DFT results

| Formula | Space group | Case | Functional | Remark | E_surf [J m-2] |
|---|---|---|---|---|---|
| monoclinic Ga₃SbTe₃(511) surface | Cm | - | r²SCAN+rVV10 | - | 0.53 |
| Bi7Ta3O18 | P1 | (001) surface | r2SCAN meta-GGA | - | 0.60 |
| tetragonal ScCo₂Ni₂InSn₂(100) surface | P4̄m2 | - | r2SCAN meta-GGA | - | 0.93 |
| Sr2La8GeSi5O26 | P1 | (100) surface | r2SCAN meta-GGA | - | 0.94 |
| MnPt2 | I41/amd | (118) surface | r2SCAN meta-GGA | - | 1.93 |
| AgAlSnS4 | P4122 | (111) surface | r2SCAN meta-GGA | - | 0.48 |
| SrCu2Ge2 | I4/mmm | (103) surface | r2SCAN meta-GGA | - | 0.86 |
| Zr3CdO | Cmcm | (001) surface | r2SCAN meta-GGA | - | 1.66 |
| trigonal Sc₂MoO₆(101̄1) surface | P321 | - | r²SCAN+rVV10 | - | 1.18 |
| UFeGa5 | P4/mmm | (112) surface | r2SCAN meta-GGA | - | 1.54 |
| tetragonal ThNiSi(112) surface | I4₁md | NM calculation | r2SCAN meta-GGA | - | 1.41 |
| tetragonal NbMn₂Ni₉(112) surface | P4/mmm | - | r2SCAN meta-GGA | - | 2.39 |
| monoclinic La₂NpO₆(111̄) surface | C2/m | - | r2SCAN meta-GGA | - | 0.62 |
| orthorhombic ErRhGe(102) surface | Pnma | - | r2SCAN meta-GGA | - | 1.56 |
| tetragonal spinel CuCr₂O₄(211) surface | - | - | r²SCAN+rVV10 | may be polar | 1.84 |
| Ti2MoPb | Fm-3m | (110) surface | r2SCAN meta-GGA | - | 1.41 |
| hexagonal Hf₂GaC(101̄1) surface | P6₃/mmc | - | r2SCAN meta-GGA | - | 2.19 |
| monoclinic Sr₂Hf₃S₈(421̄) surface | C2/m | - | r2SCAN meta-GGA | - | 0.48 |
| orthorhombic La₂Sn₅(151) surface | Cmmm | - | r2SCAN meta-GGA | - | 0.68 |
| NiAs-type AlAs(213̄0) surface | - | - | r²SCAN+rVV10 | - | 0.80 |
| orthorhombic Ti₁₃O₂₂(110) surface | Cmce | - | r2SCAN meta-GGA | - | 1.17 |
| orthorhombic MgSnN₂(110) surface | Pna2₁ | - | r2SCAN meta-GGA | - | 1.77 |
| monoclinic Ga₃AsTe₃(101̄) surface | Cm | - | r²SCAN+rVV10 | - | 0.54 |
| Hf3Zr2N4 | C2/m | (201) surface | r2SCAN meta-GGA | - | 1.76 |
| orthorhombic Hf₃Zn₄Ga₄(011) surface | Immm | - | r2SCAN meta-GGA | - | 1.34 |
| orthorhombic LiSrAs(210) surface | Pnma | - | r2SCAN meta-GGA | - | 0.71 |
| rhombohedral Sr₃Al₂O₆(011̄2) surface | R3̄ | - | r²SCAN+rVV10 | - | 1.32 |
| orthorhombic Nb₁₂InSn₃(101) surface | Pmmm | - | DFT (PBEsol) | - | 2.08 |
| Mg3Pt5 | Cmmm | (001) surface | r2SCAN meta-GGA | - | 1.70 |
| orthorhombic Mg₂Pt₂Ga(001) surface | Immm | - | r2SCAN meta-GGA | - | 0.95 |
| orthorhombic ThNbGe₂(103) surface | Pnma | - | r²SCAN+rVV10 | - | 1.61 |
| TmAgMo2O8 | P4/nnc | (201) surface | r2SCAN meta-GGA | - | 0.49 |